DFT results

## Zr segregant at the coincidence interface between Cu(111) and β-Si<sub>3</sub>N<sub>4</sub>(0001), Cu replaced by a solute atom 0.4 Å from the interface, coverage one solute per 0.50 nm², 9 and 1 surface cells matched, relative rotation 0°, Si<sub>3</sub>N<sub>4</sub> strained -0.3% and -0.3%
r²SCAN results
remark: not checked against measurements; an idealized interface, with no sites tried inside the Si3N4
energy of the segregated solute minus that of the solute on a substitutional site in bulk Cu: -1.13 eV

## gas-phase ion-pair formation e⁻ + GeCl2(NEt2) → GeCl2⁻ + NEt2⁺ (rearranged) + e⁻
PBE0-D3(BJ)//ωB97X-D3(BJ) results
remark: not checked against measurements
thermodynamic threshold energy at 0 K: 4.92 eV